Simulation summary

According to PBE, Ga4AlAs5 (I-4) has a hole effective mass (harmonic mean over directions) of 0.079 m_e.
At the r²SCAN level, Cd4Zn2SSe5 (P3m1) ((0001) plane strained biaxially by -1%) shows a hole effective mass (harmonic mean over directions) of 0.353 m_e, an energy relative to the unstrained structure of 1.881 meV/atom and a mean in-plane normal stress in the tension-positive convention of -0.998 GPa.
At the SCAN level, Se3Cl2 (P21/c) (-1.2% uniaxial strain along [100]) (remark: doubtful) shows a hole effective mass (harmonic mean over directions) of 2.413 m_e.
At the r²SCAN level, Ba2AlVO6 (Pmm2) shows a hole effective mass (harmonic mean over directions) of 1.448 m_e.
According to PBE, ZrSi4C5 (R3m) has a hole effective mass (harmonic mean over directions) of 0.320 m_e.
According to PBEsol, InBN2 (R3m) has a hole effective mass (harmonic mean over directions) of 0.336 m_e.
According to PBE, In2AlGaS6 (Cm) has a hole effective mass (harmonic mean over directions) of 1.221 m_e.
According to LDA, SiGe (Pmm2) (remark: doubtful: the gap is so narrow that the bands may be inverted) has a hole effective mass (harmonic mean over directions) of 0.146 m_e.
According to LDA, PbHgTe2 (P3m1) (remark: doubtful: the gap is so narrow that the bands may be inverted) has a hole effective mass (harmonic mean over directions) of 0.368 m_e.
At the r²SCAN level, ZrTiO4 (P-4m2) (at p = 20 GPa) (remark: doubtful) shows a hole effective mass (harmonic mean over directions) of 1.241 m_e.
According to PBE, GeHfO4 (Cmmm) has a hole effective mass (harmonic mean over directions) of 1.668 m_e.
At the PBEsol level, InGa5N6 (P31m) shows a hole effective mass (harmonic mean over directions) of 0.371 m_e.